DFT results

Crystal & Space group & Case & Functional & Remark & Bulk resistivity at room temperature [micro-ohm cm] & measured \\
\hline
ZrNi2Ge & P63/mmc & - & DFT-PBEsol & - & 32 & - \\
ordered Zr$_{1.5}$Ti$_{1.5}$C$_{2}$ & C2, No. 5 & fixed Zr$_{3}$Mo$_{3}$C$_{4}$ cell & DFT-PBEsol & - & 65 & - \\
hexagonal close-packed titanium & - & - & DFT-PBEsol & doubtful & 54 & resistivity = 42 μΩ cm (bulk) \\
BaCuSn$_{2}$ & R$\bar{3}$m, No. 166 & - & DFT-r2SCAN & - & 25 & - \\
NbTa4Mo & P3m1 & - & DFT-PBEsol & - & 17 & - \\
RuCoNiAl$_{3}$ & P4mm, No. 99 & under biaxial strain of -1% in the (001) plane & DFT-PBEsol & - & 9 & - \\
MoRu$_{3}$RhAl$_{3}$ & Amm2, No. 38 & - & DFT-PBEsol & - & 30 & - \\
δ-titanium mononitride & - & strained +2.4% in shear between [001] and [110] & DFT-r2SCAN & - & 17 & unstrained TiN (face-centred cubic, Fm-3m): resistivity = 25 μΩ cm (298 K) \\
Y$_{2}$ZnAl & Fm$\bar{3}$m, No. 225 & - & DFT-r2SCAN & - & 30 & - \\
HfTi5N6 & P-6m2 & - & DFT-r2SCAN & - & 23 & - \\
BaCa$_{2}$Mg & Fm$\bar{3}$m, No. 225 & - & DFT-r2SCAN & doubtful: two programs disagree under PBEsol & 47 & - \\
Y$_{3}$HfO & Pm$\bar{3}$m, No. 221 & - & DFT-PBEsol & - & 51 & - \\